Ca-doped monoclinic ZrO₂ (P21/c) with Ca on 6.25% of cation sites and charge-compensating vacancies on 3.12% of O sites (polar-phase (001) in-plane lattice, ε_∥ = 0%, this phase in its lowest-energy epitaxial orientation, single quasirandom Zr₃₀Ca₂O₆₂ supercell) was studied in r2SCAN+rVV10, where its Ca effective coordination number equals 5.9, its mean bond distance of Ca to its bonded neighbours equals 2.260 angstrom, its Zr effective coordination number equals 6.5, its mean bond distance of Zr to its bonded neighbours equals 2.132 angstrom, its O effective coordination number equals 3.4 and its mean bond distance of O to its bonded neighbours equals 2.138 angstrom.